Calculated properties

r²SCAN+rVV10 run on calcium gold nitride Ca2AuN (Cmcm, No. 63) finished: density ρ = 6.24 g cm⁻³, decomposition energy ΔEd (compound minus competing phases) = -36 meV/atom, atomization energy per atom = 4.19 eV atom⁻¹, total DOS at the Fermi energy = 0.08 per eV per atom
DFT (r2SCAN) run on cubic CaHfF6 finished: density ρ = 3.59 g cm⁻³, atomization energy per atom = 5.85 eV atom⁻¹